{"compound": "(101) surface of α-cristobalite SiO2 with 4.9 Q³ silanols per nm²", "system": "reaction Mg-O-H* + Zr(NMe2)4 → Mg-O-Zr(NMe2)3* + HNMe2 (next cycle's ligand exchange; following O-H* + MgCp2 → O-Mg(C5H5)* + CpH and then O-Mg(C5H5)* + H2O → O-Mg(OH)* + CpH; the grafted Mg is bonded to two O and one OH of the surface), 1.63 nm² surface cell", "method": "RPBE//r2SCAN+rVV10", "remark": "not checked against measurements; the starting surface has a lower form", "final-state energy with the by-product desorbed, referenced to the isolated reactants [eV]": -1.11, "reaction energy from isolated reactants to adsorbed products (before desorption) [eV]": -1.34, "volatile by-product desorption energy [eV]": 0.23}
{"compound": "dissociation of adsorbed AlCl3F into AlCl3* and F* on Al-terminated ZrAl3(110) (D0₂₃ structure)", "method": "r2SCAN+rVV10//rev-vdW-DF2", "remark": "this method puts whole depositions too far uphill", "ΔE of reaction with adsorbates at infinite separation [eV]": -0.17}
{"compound": "cyclo[CH2CH2CH2CHCH](a) → cyclo[CH2CH2CHCHCH](a) + H(a) step on a NiAl(100) slab with Al termination", "method": "r2SCAN+rVV10//rev-vdW-DF2", "remark": "not checked against measurements", "ΔE of reaction with adsorbates at infinite separation [eV]": -0.37}
{"compound": "MgF2(110)", "system": "ligand transfer F* + SiHCl(CH3)2 → Cl* + SiHF(CH3)2, which hands Cl to a top Mg atom (originally bonded to 5 F), 1.58 nm² cell", "method": "r2SCAN+rVV10", "remark": "not checked against measurements; the ligand ends on another atom", "energy change from the most tightly bound state found to the separated products [eV]": 1.30}
{"compound": "germanium (100) surface in the 2×1 reconstruction with one fluorine atom at each end of every dimer", "system": "etch step (*Ge)GeF3 + HCl(g) → *GeH + GeClF3(g) (HCl breaking the last Ge-Ge back bond; once the site has reacted with 2 F2), 1.28 nm² supercell", "method": "RPBE//r2SCAN+rVV10", "remark": "not checked against measurements; may include the relief of strain in an etched pit; other bonds change too", "ΣE(isolated products) − ΣE(isolated reactants) [eV]": 0.19, "reaction energy from separated reactants to adsorbed products [eV]": 0.47}
{"compound": "chlorine-terminated m-HfO2(-111) with a Cl surface density of 9.2 nm⁻²", "system": "ligand transfer Cl* + Ga(CH3)3 → CH3* + GaCl(CH3)2, which hands CH3 to a top Hf atom (originally bonded to 4 O and 3 Cl), surface unit cell of 1.31 nm²", "method": "HSE06-D3(BJ)//r2SCAN+rVV10", "remark": "not checked against measurements; a far lower form of the product probably exists; includes the strain of a crowded layer", "energy change of reaction, separated reactants to products after desorption [eV]": 0.54, "reaction energy from the separated reactants to the adsorbed products, before desorption [eV]": -0.25, "ΔE_des of the gaseous product [eV]": 0.79}
{"compound": "reaction Ru(chd)(CO)3* → Ru(chd)(CO)2* + CO* on Ru(10-15)", "system": "chd: 1,3-cyclohexadiene", "method": "rev-vdW-DF2", "remark": "this method puts whole depositions too far uphill", "ΔE of reaction with adsorbates at infinite separation [eV]": -1.40}
{"compound": "bare β-Si3N4(0001)", "system": "reaction SiCl3* → SiCl2* + Cl* (further dissociation; following Si2Cl6 → SiCl3* + SiCl3*; the grafted Si is bonded to one N of the surface; SiCl3 = trichlorosilyl), 1.50 nm² cell", "method": "HSE06-D3(BJ)//r2SCAN+rVV10", "remark": "not checked against measurements; other bonds change too; the starting surface has a lower form", "energy of reaction [eV]": -3.04}
{"compound": "surface reaction Ti(CH3)Cl3(ads) + SiH3(ads) → Ti(CH3)Cl2(ads) + SiH3Cl(ads) on Si/Ti-terminated Ti5Si3(0001)", "method": "r2SCAN+rVV10//rev-vdW-DF2", "remark": "this method puts whole depositions too far uphill; run without spin, with rev-vdW-DF2's change with spin added; the program warned about an electronic state", "ΔE of reaction with adsorbates at infinite separation [eV]": -0.41}
{"compound": "the reaction Ir(cod)* + O* → Ir(cyclo[CCH2CH2CHCHCH2CH2CH])* + OH* on Ir(100)", "system": "cod: 1,5-cyclooctadiene", "method": "RPBE//rev-vdW-DF2", "remark": "this method puts whole depositions too far uphill", "ΔE of reaction with adsorbates at infinite separation [eV]": 0.26}
{"compound": "reaction Hf(CH3O)(MeCp)2(NH2)* → Hf(CH3O)(MeCp)2* + NH2* on Hf/N-terminated HfN(100)", "method": "r2SCAN+rVV10//rev-vdW-DF2", "remark": "this method puts whole depositions too far uphill", "ΔE of reaction with adsorbates at infinite separation [eV]": 0.45}
{"compound": "reaction Sc(Me-amd)2* → Sc(CH3NC(CH3)NCH2)(Me-amd)* + H* on Sc/Si-terminated ScSi(010) (axes c < a < b)", "system": "Me-amd: N,N'-dimethylacetamidinate", "method": "r2SCAN+rVV10//rev-vdW-DF2", "remark": "this method puts whole depositions too far uphill", "ΔE of reaction with adsorbates at infinite separation [eV]": 0.01}
{"compound": "dissociation of adsorbed CCHCHCHCC into adsorbed CCCHCHCC and H on Si/Ti-terminated C54 TiSi2(131) (a < b < c setting)", "method": "optB88-vdW//rev-vdW-DF2", "remark": "not checked against measurements", "ΔE of reaction with adsorbates at infinite separation [eV]": 0.43}
{"compound": "Si36F8O68 model of FSG (SiOF) containing 7 atom % F", "system": "reaction Si-F + H2S → Si-SH + HF of one molecule with one Si-F bond, 3-bond average, typical sites", "method": "r2SCAN+rVV10", "remark": "this method missed its lab check on reaction energies; the glass is a bond-switching model", "reaction energy ΔE (from the isolated molecule and bare glass, byproduct released as gas, negative if favorable) [eV]": 1.03}
{"compound": "hydroxylated wurtzite ZnO(10-10), with 3.0 terminal OH, 3.0 bridging OH and 3.0 H2O per nm²", "system": "reaction O-H* + MgCp2 → O-Mg(C5H5)* + CpH (first ligand exchange), 1.34 nm² cell", "method": "rev-vdW-DF2//r2SCAN+rVV10", "remark": "not checked against measurements", "reaction energy ΔE, separated reactants → separated products, at the most favorable site found [eV]": -1.20}
{"compound": "hydroxylated α-Al2O3(0001) surface bearing 15.3 bridging OH per nm²", "system": "reaction O-H* + O-Zn(OH)* → (O)2Zn* + H2O (condensation; following O-H* + ZnMe2 → O-ZnMe* + CH4 and then O-ZnMe* + H2O → O-Zn(OH)* + CH4; the grafted Zn is bonded to one O and two OH of the surface), 1.37 nm² surface cell", "method": "RPBE//r2SCAN+rVV10", "remark": "not checked against measurements", "reaction energy ΔE with the products at infinite separation [eV]": 1.90, "E_rxn to the separated products, at the best site found [eV]": 0.99, "reaction energy to the adsorbed products, before desorption [eV]": 1.10, "volatile by-product desorption energy [eV]": 0.80}
{"compound": "glassy Hf2Si2O5N2", "system": "reaction Hf-N + H2 → Hf-H + H-N of one molecule with one Hf-N bond, for a single site chosen for its low-energy transition state, bond length 2.01 Å, the Hf under attack bound to 3 O and 2 N and the departing N to 4 Hf, Hf–N–Hf angles to the bond 96°, 103° and 151°", "method": "PBE0-D3(BJ) on r2SCAN+rVV10 geometries", "remark": "the same calculation in r2SCAN+rVV10 missed its lab check on reaction energies; a learned potential made the glass; other bonds change too; the search is unsure in glasses with a metal; the attacked bond doesn't fully break", "E(product) − E(empty glass) − E(free molecule) [eV]": -0.43}
{"compound": "otherwise hydrogen-covered Si0.75Ge0.25(001)-(2×1) surface", "system": "reaction Ge2H6(g) → GeH3* + GeH3* (dissociative adsorption) at the two atoms of one dimer (bare Si and bare Si), surface cell area 2.41 nm²", "method": "r2SCAN+rVV10", "remark": "not checked against measurements; one random arrangement of the alloy; other bonds change too; the product isn't quite the equation's", "product energy referenced to the separated reactants [eV]": -1.32}
{"compound": "the reaction Al(C2H5)3I* + Cu* → Al(C2H5)2I* + Cu(C2H5)* on Al/Cu-terminated η2-CuAl(001) (axes b < c < a)", "method": "RPBE//rev-vdW-DF2", "remark": "this method puts whole depositions too far uphill", "ΔE of reaction with adsorbates at infinite separation [eV]": -0.62}
{"compound": "SiHI2* → SiHI* + I* on the Si-terminated Mo5Si3(110) surface", "method": "RPBE//rev-vdW-DF2", "remark": "not checked against measurements", "ΔE of reaction with adsorbates at infinite separation [eV]": -0.46}
{"compound": "dissociation of adsorbed CoO(Me-amd) into adsorbed CoO and adsorbed Me-amd on Co(0001)", "system": "Me-amd: N,N'-dimethylacetamidinate", "method": "RPBE//rev-vdW-DF2", "remark": "this method puts whole depositions too far uphill", "ΔE of reaction with adsorbates at infinite separation [eV]": 0.32}
{"compound": "clean GaP(001)-2×4 reconstruction with mixed dimers", "system": "reaction Si2H6(g) → SiH3* + SiH3* (dissociative adsorption; SiH3 goes to the Ga atom and SiH3 to the P atom) at the two atoms of one dimer (bare Ga and bare P), 2.36 nm² surface cell", "method": "RPBE//r2SCAN+rVV10", "remark": "not checked against measurements; the path's product lies well above the lowest", "final-state energy referenced to the separated reactants [eV]": 0.61}
{"compound": "CH3O(ads) → HCHO(ads) + H(ads) on Al/Cu-terminated θ-CuAl2(101)", "method": "optB88-vdW//rev-vdW-DF2", "remark": "not checked against measurements", "ΔE of reaction with adsorbates at infinite separation [eV]": 0.68}
{"compound": "surface step Ru(OH)* + H* → Ru* + H2O* on RuAl(110) terminated by both Al and Ru", "method": "RPBE//rev-vdW-DF2", "remark": "this method puts whole depositions too far uphill", "ΔE of reaction with adsorbates at infinite separation [eV]": 0.99}